At the r2SCAN level, a (111)-oriented Ti₃CrCo₄Si₄ surface (Pmc2₁) shows a surface energy of 2.4 J/m2.
At the r2SCAN level, a (130)-oriented CuNiO₃ surface (Cmmm) (remark: perhaps lowered by a distortion) shows a surface energy of 1.3 J/m2.
According to r2SCAN, a (111)-oriented Ta₃W surface (P4/nmm) has a surface energy of 3.0 J/m2.
At the r2SCAN level, a (211)-oriented PtBe₂B₂ surface (Aea2) (remark: may be polar) shows a surface energy of 1.8 J/m2.
According to r2SCAN, a (100)-oriented RbK₂P surface (Fm3̄m) (remark: may be polar) has a surface energy of 0.5 J/m2.
At the r2SCAN level, a (101̄)-oriented Cu₃O₄ surface (P2₁/c) shows a surface energy of 0.9 J/m2.
According to r²SCAN+rVV10, a (101)-oriented CuMgZnInSe₄ surface (I4̄) has a surface energy of 0.6 J/m2.
At the r2SCAN level, a (011̄2)-oriented Mn₂Fe₂Co surface (R3̄m) shows a surface energy of 1.9 J/m2.
At the r2SCAN level, the (0001) surface of Zr3O (P63/mcm) shows a surface energy of 1.8 J/m2.
At the r2SCAN level, a (101)-oriented Be₂Sc₂CO₃ surface (P2₁) (remark: may be polar) shows a surface energy of 1.4 J/m2.
At the r2SCAN level, the (112) surface of cristobalite-type BAsO4 (I-4) shows a surface energy of 0.8 J/m2.
According to r2SCAN, a (110)-oriented wurtzite-derived MnGeN₂ surface (remark: may be polar) has a surface energy of 1.7 J/m2.